Calculated properties

| Compound | Symmetry | System | Method | Remark | Result |
|---|---|---|---|---|---|
| TiO₂ (titania) | - | migration of the As interstitial, anatase, q=+5 | RPA+ on r2SCAN's orbitals | this method missed its lab check | migration barrier (in all three dimensions) 1.78 eV |
| SiC (silicon carbide) | F-43m | vacancy-mediated S diffusion on the Si sublattice, 3C, q=0, unpaired electrons: 2 | r2SCAN | - | migration barrier (in all three dimensions) 4.61 eV; top of the highest hop in which the guest moves 1.34 eV |
| Al₂O₃ (aluminum oxide) | R-3c | vacancy-mediated Zr diffusion on the Al sublattice, corundum, q=-2 | HSE06 | - | migration barrier (in all three dimensions) 2.58 eV; top of the highest hop in which the guest moves 2.19 eV |
| GaSb (gallium antimonide) | - | migration of the F interstitial, zinc-blende, q=-1 | RPA+ on HSE06's orbitals | not checked against measurements | migration barrier (in all three dimensions) 0.73 eV |
| SnO₂ (stannic oxide) | - | migration of the Cl interstitial, rutile, q=+1 | RPA+ on r2SCAN's orbitals | this method missed its lab check | migration barrier (along [0 0 1]) 0.79 eV |
| Y₂O₃ (yttria) | - | migration of the Ni interstitial, bixbyite, q=0 | CCSD(T) embedded in RPA+ | this method missed its lab check | migration barrier (in all three dimensions) 1.58 eV |
| hexagonal GeSb2Te4 | R-3m | Te migration by the vacancy mechanism, charge: -2, path: the easiest | HSE06 on a learned potential's paths | - | migration barrier 1.13 eV |
| HfO2 | - | Si migration by the interstitial mechanism, polar orthorhombic, charge +4 | RPA+ on r2SCAN's orbitals | this method missed its lab check | migration barrier (along [0 0 1]) 1.77 eV |
| Ba₂CuO₃ | Immm | Ba vacancy hopping, ion charge: 2, path: the easiest | r2SCAN on a learned potential's paths | - | migration barrier 1.53 eV |
| Si (silicon) | Fd-3m | migration of the Fe interstitial, diamond-cubic, q=0, unpaired electrons: 2 | HSE06 | - | migration barrier (in all three dimensions) 0.72 eV |
| La₂O₃ (lanthana) | - | migration of the Fe interstitial, hexagonal, q=+1, unpaired electrons: 3 | HSE06 | this method missed its lab check | migration barrier (within the (0 0 1) plane) 0.77 eV |
| monoclinic Cu₂S₃Si | Cc | migration of the Cu interstitial, ion charge: 1, path: the easiest | r2SCAN on a learned potential's paths | - | migration barrier 0.17 eV |
| AlN | P63mc | Au migration by the interstitial mechanism, wurtzite, charge -1 | r2SCAN | - | migration barrier (within the (0 0 1) plane) 0.47 eV; upper bound on the migration barrier (in all three dimensions) 1.94 eV |
| Ga₂O₃ (gallium(III) oxide) | - | vacancy-mediated In diffusion on the Ga sublattice, β-phase, q=-3 | r2SCAN | The r2SCAN search in the smaller supercell gave a path whose top lies 0.4 eV above this path's highest saddle in that same cell; this method missed its lab check | migration barrier (along [0 1 0]) 1.83 eV |
| N₅NbSr₅ | Pbcm | Sr vacancy hopping, ion charge: 2, path: the easiest | r2SCAN on a learned potential's paths | - | migration barrier 1.00 eV |
| In2O3 | - | Zn migration by the vacancy mechanism, bixbyite, on In's site, paired with a vacancy of In, charge -4 | RPA+ on r2SCAN's orbitals | The guest and the vacancy have formal charges of one sign, so they may repel, and be kept together only by the definition; this method missed its lab check | migration barrier (in all three dimensions) 2.03 eV |
| C (carbon) | - | migration of the B interstitial, diamond-cubic, q=-1, unpaired electrons: 2 | CCSD(T) embedded in RPA+ | The program warned of lost_moment; The region's orbitals weren't clearly set apart from the rest in both structures, so the two regions may not be alike | migration barrier (in all three dimensions) 3.98 eV |
| ZnO | P63mc | Sc migration by the vacancy mechanism, wurtzite, on Zn's site, paired with a vacancy of Zn, charge -1 | HSE06 | - | migration barrier (within the (0 0 1) plane) 1.26 eV; top of the highest hop in which the guest moves 0.80 eV |
| BN (boron nitride) | F-43m | migration of the Cl interstitial, zinc-blende, q=+1 | r2SCAN | - | migration barrier (in all three dimensions) 2.88 eV |
| ZnS (zinc sulphide) | F-43m | migration of the B interstitial, zinc-blende, q=+3 | HSE06 | - | migration barrier (in all three dimensions) 1.30 eV |
| cubic magnesium peroxide | - | Mg vacancy hopping, ion charge: 2, path: the easiest | r2SCAN on a learned potential's paths | - | migration barrier 1.89 eV |
| AlAs (aluminum arsenide) | - | migration of the vanadium interstitial, zinc-blende, q=0, unpaired electrons: 5 | r2SCAN | - | migration barrier (in all three dimensions) 1.02 eV |
| SrTiO₃ (STO) | - | migration of the N interstitial, tetragonal, q=-1 | RPA+ on r2SCAN's orbitals | this method missed its lab check | migration barrier (in all three dimensions) 1.15 eV |
| YF3 | Pnma | Br migration by the interstitial mechanism, orthorhombic, charge -1 | r2SCAN | - | migration barrier (within the (1 0 0) plane) 1.06 eV; upper bound on the migration barrier (in all three dimensions) 1.23 eV |
| ZnSe (zinc(II) selenide) | - | migration of the Al interstitial, zinc-blende, q=+3 | RPA+ on HSE06's orbitals | In r2SCAN a form with the displaced host atom further from the guest, or the host further rearranged, lies up to 0.2 eV below the lowest compact form; this method missed its lab check | migration barrier (in all three dimensions) 1.65 eV |
| HfSiO₄ (hafnium orthosilicate) | - | migration of the N interstitial, zircon-type, q=+3 | RPA+ on r2SCAN's orbitals | this method missed its lab check | migration barrier (in all three dimensions) 2.56 eV |
| ZnTe (zinc telluride) | F-43m | vacancy-mediated Cu diffusion on the Zn sublattice, zinc-blende, q=-3 | HSE06 | The guest and the vacancy have formal charges of one sign, so they may repel, and be kept together only by the definition | migration barrier (in all three dimensions) 1.23 eV; top of the highest hop in which the guest moves 1.04 eV |
| HfZrO₄ (HZO) | Pc | migration of the Mn interstitial, ordered ferroelectric, q=0, unpaired electrons: 1 | r2SCAN | If the spin changes on the way, to 3 unpaired electrons, the barrier in r2SCAN could be as low as 1.76 eV; If the spin changes on the way, to 3 unpaired electrons, the barrier in HSE06 could be as low as 1.50 eV | migration barrier (along [1 0 0]) 2.36 eV; upper bound on the migration barrier (within the (0 1 0) plane) 2.56 eV; upper bound on the migration barrier (in all three dimensions) 3.53 eV |
| As₂GaIn | - | migration of the Mg interstitial, ordered zinc-blende, q=+2 | RPA+ on r2SCAN's orbitals | - | migration barrier (within the (0 0 1) plane) 0.87 eV |
| GeO₂ (germania) | - | Ge vacancy hopping, rutile, q=-4 | HSE06 | not checked against measurements | migration barrier (one hop, over the second shortest distance, 3.43 Å) 3.04 eV |
| MgO (magnesia) | - | migration of the Co interstitial, rock-salt, q=+1, unpaired electrons: 2 | r2SCAN | this method missed its lab check | migration barrier (in all three dimensions) 0.28 eV |
| Ba₂O₂₁Ta₆Te₂ | C2/m | migration of the Ba interstitial, ion charge: 2, path: the easiest | r2SCAN on a learned potential's paths | - | migration barrier 5.56 eV |